Computed values

rev-vdW-DF2//r²SCAN+rVV10 gives the removal of one surface atom as TiH(g) on clean TiN(100) surface after uptake of 5.6 H atoms/nm² (surface unit cell of 0.71 nm²) (remark: not checked against measurements; a rebuilt layer, which a real surface needn't reach; an upper bound) a minimum removal energy over the sites sampled, any ligands coming from the surface of 7.78 eV. rev-vdW-DF2 gives the elementary step Rh(CH₂CHCH₂)₃* → Rh(CH₂CHCH₂)₂(CH₂CHCH)* + H* on NH-covered Rh(111) with 3.8 preadsorbed NH per nm² (1.57 nm² surface supercell) a length of the breaking C-H bond in the transition state of 1.53 Å, a ν‡ (magnitude of the imaginary frequency, fixed slab) of 774 cm-1, a net charge on the adsorbate at the saddle point (Bader partitioning) of -0.23 e and a ZPE correction to the forward barrier of -0.21 eV.